{"formula": "Na3La9O3(BO3)8", "sg": "P-62m, #189", "xc": "r2SCAN", "specific isochoric heat capacity cv at T = 298 K [J/(g K)]": 0.449}
{"formula": "Y6NiSi2S14", "sg": "P3, #143", "xc": "r2SCAN", "specific isochoric heat capacity cv at T = 298 K [J/(g K)]": 0.464}
{"formula": "fergusonite gadolinium niobate", "xc": "r2SCAN", "specific isochoric heat capacity cv at T = 298 K [J/(g K)]": 0.365}
{"formula": "MgIn2S4 (magnesium indium sulfide)", "sg": "Fd-3m, #227", "xc": "r2SCAN", "specific isochoric heat capacity cv at T = 298 K [J/(g K)]": 0.415}
{"formula": "SiC2N6H12F6 (guanidinium hexafluorosilicate)", "sg": "C2/m, #12", "xc": "r2SCAN+rVV10", "specific isochoric heat capacity cv at T = 298 K [J/(g K)]": 1.20}
{"formula": "MgB2C2", "sg": "Cmce, #64", "xc": "r2SCAN", "specific isochoric heat capacity cv at T = 298 K [J/(g K)]": 0.890}
{"formula": "ZnIn2Se4", "sg": "P-42m", "xc": "r2SCAN+rVV10", "specific isochoric heat capacity cv at T = 298 K [J/(g K)]": 0.273}
{"formula": "YAgCr2O8", "sg": "I-4m2, #119", "xc": "r2SCAN", "specific isochoric heat capacity cv at T = 298 K [J/(g K)]": 0.520}
{"formula": "TlV5S8", "sg": "Cm, #8", "xc": "r2SCAN", "specific isochoric heat capacity cv at T = 298 K [J/(g K)]": 0.435}
{"formula": "SrMn(SO4)2", "sg": "R-3, #148", "xc": "r2SCAN+U", "specific isochoric heat capacity cv at T = 298 K [J/(g K)]": 0.595}
{"formula": "C12H10Li2O6", "sg": "C2/c", "xc": "r2SCAN+rVV10", "specific isochoric heat capacity cv at T = 298 K [J/(g K)]": 1.21}
{"formula": "K2FeF5", "sg": "C2/m, #12", "xc": "r2SCAN+U", "specific isochoric heat capacity cv at T = 298 K [J/(g K)]": 0.766}
{"formula": "K2Pb(OH)6 (potassium hexahydroxoplumbate(IV))", "sg": "R-3, #148", "xc": "r2SCAN", "specific isochoric heat capacity cv at T = 298 K [J/(g K)]": 0.582}
{"formula": "Ag2PtF6", "sg": "R-3, #148", "xc": "r2SCAN+rVV10", "specific isochoric heat capacity cv at T = 298 K [J/(g K)]": 0.365}
{"formula": "GaAsO4", "sg": "C2221", "xc": "r2SCAN", "specific isochoric heat capacity cv at T = 298 K [J/(g K)]": 0.505}
{"formula": "Mg2NiO3", "sg": "P-3m1, #164", "xc": "r2SCAN+U", "specific isochoric heat capacity cv at T = 298 K [J/(g K)]": 0.729}